Calculated properties

intermediate in the aqueous cleavage of the Si-Br bond of Si(SiH3)3-Br (a cluster model of silicon after a halogen's etch) by HF, 6 further explicit waters, etchant at 1 mol/L, associative path; at this point: adduct; B3LYP-D4/C-PCM; r(Si–Br_leaving): 2.895 Å; Si–F bond distance (new bond): 1.747 Å; angle between the newly bound group and the leaving group at the reaction center: 180 deg
RuCp2 adsorbed on Ru(0001) precovered with 10.1 O per nm², 1.59 nm² cell; rev-vdW-DF2; nearest surface Ru distance from adsorbate C: 2.31 Å; C-H bond length of the adsorbed species: 1.14 Å
amorphous In-Ga-Zn oxide (In:Ga:Zn = 1:1:2), H atom (neighbours Ga at 1.62 Å (which has 3 O), Zn at 1.87 Å (3 O); nearest O at 2.76 and 2.91 Å) at an O vacancy holding one H (charge +1; as H on metal; the missing O was bonded to 2 Ga and 1 Zn; nearest metals Ga at 1.7 Å, Zn at 2.1 Å, Ga at 2.4 Å, Zn at 3.5 Å and Zn at 3.6 Å); HSE06 on r2SCAN geometries (remark: such values missed their lab check, which had only other elements; a learned potential made the glass); quadrupolar coupling C_Q(²H): 0.066 MHz; asymmetry parameter of the nuclear quadrupole interaction: 0.38
O interstitial in amorphous In-Ga-Zn-O (In:Ga:Zn = 1:2:1), at a site where it rests at charge 0 as a peroxide ion, with O bonded to Ga at 1.93 Å, Zn at 1.99 Å, and O bonded to Ga at 1.84 Å; DFT (r2SCAN) (remark: a learned potential made the glass; not checked against measurements, and a related check on crystals missed; a single hole may be bound too weakly; one site in one model); effective U parameter (correlation energy): -0.29 eV
ZnSe (F4̄3m), in tension along [111], other stresses relaxed; RPBE (remark: not checked against measurements); ε_eng at peak tensile stress: 11.2 %
amorphous InZnO_x (In/Zn = 1/5), Zn atom (bonded to 4 O; to 5 O without the defect; 2.44 Å from the defect) at interstitial H (charge +1; as a hydroxyl; nearest metals Zn at 2.4 Å, Zn at 2.5 Å, Zn at 2.5 Å, Zn at 2.6 Å and Zn at 2.6 Å); LAK on r2SCAN geometries (remark: such values missed their lab check; a learned potential made the glass; includes a lasting rearrangement of the glass); nuclear quadrupole coupling constant C_Q of ⁶⁷Zn: 20.3 MHz
(100) surface of Si₀.₅Ge₀.₅ in the 2×1 reconstruction with one Cl at each end of every dimer, etch step Cl2(g) → Cl (held as an anion, near the surface but with no covalent bond to it) + Cl (on the site's neighbour Ge and the site's own Si), with the surface's Ge-Si (the named bond) parted (the first reaction of Cl2 near the Si-Ge dimer bond of (*Ge)2(*GeCl)SiCl), near the site: one Ge that starts bonded to Cl at 2.16, Si at 2.40, Si at 2.41 and Si at 2.46 Å, 1.22 nm² cell; HSE06-D3(BJ)//r2SCAN+rVV10 (remark: r2SCAN+rVV10 missed its lab check on barriers; another bond may react more easily; one random arrangement of the alloy); ΔE‡ relative to the adsorbed reactants: 0.71 eV; transition-state energy relative to the separated reactants: 0.50 eV; backward barrier: 0.50 eV; overall E_a (max. rise from any state to a later state): 0.71 eV
W₂N (I4₁/amd), Si_W defect; optB86b-vdW on r2SCAN geometries (remark: not checked against measurements; the host's order may not be its lowest); Si impurity formation energy, referenced to bulk Si and bulk W: 0.27 eV
c-Si, Te_Si-As_Si pair, in its lowest form at each charge; hybrid DFT (HSE06) (remark: the pair may not be bound; a charge isn't stable at this strain); thermodynamic transition level +2/+1 above the valence band edge for -2% biaxial strain on (001), in the most stable defect orientation: -0.080 eV; thermodynamic transition level +2/+1 above the valence band edge for +2% biaxial strain on (001), in the most stable defect orientation: -0.082 eV; ε(+2/+1) − E_VBM for the lowest-energy orientation under [110] uniaxial stress at -1% strain: -0.028 eV
chlorine-terminated germanium (100) in the 2×1 reconstruction (one Cl at each end of every dimer), recoil ejection of GeCl from the surface, kick 25° from the outward normal at a random open azimuth to the group GeCl as a whole, which has 3 Ge-Ge bonds to the surface and whose Ge lies 2.03 Å below the highest atom, 1.28 nm² cell at 0 K; DFT (r2SCAN); mean Ge-Ge bond length between it and the surface before the kick: 2.47 Å; Ge–Cl distance inside the group before the recoil kick: 2.16 Å; Σq_Bader of the group before the kick: -0.01 e
the reaction AlH(CH3)2* → Al(CH3)2* + H* on Al/Sc-terminated Al3Sc(111) precovered with 2.5 acac per nm², 2.03 nm² cell, acac: acetylacetonate; optB88-vdW//rev-vdW-DF2 (remark: the same calculation in rev-vdW-DF2 missed its lab check on clean surfaces' barriers; the layer rearranges into a higher form than its reference, and a lower one may exist); E_a from the adsorbed reactant: 0.34 eV; reverse barrier height, E_b,rev, from products at infinite separation on the surface: 1.08 eV; saddle-point energy with respect to the gaseous reactant: -1.10 eV
Hf (P6₃/mmc), Ga_Hf defect; optB86b-vdW on r2SCAN geometries (remark: not checked against measurements); dissolution energy of Ga, referenced to bulk Ga: -0.59 eV
TaN (P6̄m2), Fe interstitial migration; RPBE on r2SCAN geometries (remark: not checked against measurements; a lower path may be missing); migration energy in the (001) plane: 3.57 eV; E_m (3D), upper bound: 3.91 eV; highest saddle-point energy along the Fe diffusion path relative to bulk Fe: 10.33 eV
dangling-bond C adatom (hollow site, Si3 backbonds) near SiO₂/4H-SiC on the polar faces, model 3, 0.5 Å into the amorphous SiO2 from interface 1, the Si face, (0001), of 4H-SiC against SiO2, total charge 0, reaction: C-H → H in one of that atom's back bonds; r2SCAN + transition-state theory with a kT/h prefactor (remark: one path at one site in one model; the same calculation in HSE06 missed its lab check); common logarithm of the forward rate coefficient in s⁻¹, with zero-point correction, at 125 °C: -37.0; common logarithm of the forward rate coefficient in s⁻¹, with zero-point correction, at 400 °C: -16.4
Ge4SeS3 (P-1), P on Ge's site, an ordered alloy, on the 2i site with 2 S + 1 Se neighbours at a mean 2.47 Å; hybrid DFT (HSE06); nearest-neighbour P–S distance, charge state +1: 2.14 Å; Δr(P) from the lattice site, q = +1: 0.33 Å; nearest-neighbour P–S distance, charge state -1: 2.15 Å; Δr(P) from the lattice site, q = -1: 0.84 Å
corundum (Al₂O₃), V_Al-Cl_O pair, in its lowest form at each charge; DD-r2SCAN (remark: the spin is unsure; not checked against measurements); lowest principal elastic dipole moment at charge 0 (positive sign: defect expands the lattice): 7.2 eV; intermediate eigenvalue of the elastic dipole tensor in charge state 0 (positive for lattice expansion): 7.9 eV; largest principal value of the elastic dipole tensor in charge state 0 (positive for lattice expansion): 29.0 eV
HfF₄ (100) surface, ligand transfer F* + Ti(NMe2)4 → NMe2* + TiF(NMe2)3, which hands NMe2 to a top Hf atom (originally bonded to 6 F), 1.52 nm² cell; ωB97M-V//r2SCAN+rVV10 (remark: not checked against measurements); energy of adsorption before the reaction step (negative if bound): -2.02 eV; ΔE (separated reactants → separated products): -0.52 eV; reaction energy before product desorption, relative to the separated reactants: -1.97 eV; desorption energy (E_des) of the gas-phase product: 1.44 eV
single Cu adatom at an A step (with a square microfacet) of Mg(0001); DFT-PBEsol (remark: the adatom is metastable, as it's lower once it enters or rearranges the surface); energy at the lower step edge relative to the terrace: -0.839 eV
O₂ on Si-H-terminated α-cristobalite SiO₂(101) (4.9 Si-H per nm²), coverage 0.61 per nm², intact; r2SCAN+rVV10 (remark: at best metastable, as a reacted form is lower in r2SCAN+rVV10); Q_Bader(adsorbate), net: -0.01 e; vacuum level shift upon adsorption: -0.01 eV; absolute net spin population of the adsorbate from Hirshfeld analysis: 1.98 μB
a shorted capacitor of polar (Pca21) Hf0.5Zr0.5O2 (001) between N-ended TiN(111) electrodes, 8 cation planes thick, ordered alloy, rock-salt TiN strained to fit the film, abrupt single-domain model, polarization counted from cubic fluorite, with 1/2 H added for each outermost cation at its top interface, at the top electrode; TASK on r2SCAN+rVV10 geometries (remark: the same calculation in r2SCAN+rVV10 missed its lab check; an electrode reconstructed; includes any change in the interface's bonding); change in electron Schottky barrier height on polarization reversal (P away from minus toward the electrode): -1.99 eV
H in place of one Al atom in the top plane of the Al/Ru-terminated RuAl(110) surface, H sits at the side of the vacancy, whose formation is included; RPBE on rescaled rev-vdW-DF2 geometries (remark: the same calculation in rev-vdW-DF2 missed its lab check on pure metals); energy to substitute H for Al, with H from ½ H₂(g) and Al returned to Al(s): 2.55 eV; E_seg (vs. equivalent site 4.2 Å deep, negative when this site is preferred): -1.35 eV
polar Pca2_1 Hf₀.₅Zr₀.₅O₂(001) slab between the (110) faces of two tungsten electrodes shorted together, 8 cation planes thick, ordered alloy, bcc W strained to fit the film, abrupt single-domain model, polarization counted from cubic fluorite, polarized from bottom to top, with one added H atom between cation planes 4 and 5 from the bottom, one per 79 Å², neutral cell, planes counted from the interface that the polarization points away from; r2SCAN+rVV10 (remark: not checked against measurements); change in band position relative to the Fermi level in cation plane 7 on introducing the defect: -0.16 eV; change in band position relative to the Fermi level in cation plane 8 on introducing the defect: 0.00 eV
transition structure for formation of BH₃ and SiH₃Br via gas-phase ligand exchange of BH₂Br with SiH₄, singlet path; ωB97X-D3(BJ); breaking boron–bromine bond distance: 2.12 Å; bond order (Mayer) of the B–Br bond undergoing cleavage: 0.75; breaking silicon–hydrogen bond distance: 1.83 Å; bond order (Mayer) of the Si–H bond undergoing cleavage: 0.32; forming B–H bond length: 1.25 Å; Mayer bond order of the forming B-H bond: 0.63
regular Al-O bond near the HfO₂(100) (orthorhombic)/Al₂O₃ (amorphous) interface, 1.1 Å into the amorphous Al2O3 from interface 1, total charge 0, reaction: Al-O + H2 → Al-H + H-O; r2SCAN+rVV10 (remark: one path at one site in one model; may include a change elsewhere in the stack; r2SCAN's zero-point terms may not suit the hybrids; not checked against measurements); transition-state energy, E_TS, with the bare neutral site and H₂ in the gas phase as the energy zero: 2.51 eV